At the HSEsol level, tetragonal K2CdSnS4 [I-42m, #121] shows a cell volume per atom of 25 Å³/atom.